Computed values

crystal  symmetry  functional  remark  result
GaInNiF6  P312, No. 149  r2SCAN+U and HSE06  signs depend on the cell's orientation  piezoelectric stress coefficient (e14) -0.03 C/m²; piezoelectric stress coefficient (e22) 0.00 C/m²
BeGeAsP  Cc, No. 9  r²SCAN  signs depend on the cell's orientation  piezoelectric stress coefficient (e31) 0.14 C/m²; piezoelectric stress coefficient (e32) -0.13 C/m²; piezoelectric stress coefficient (e33) 0.00 C/m²; piezoelectric stress coefficient (e35) -0.01 C/m²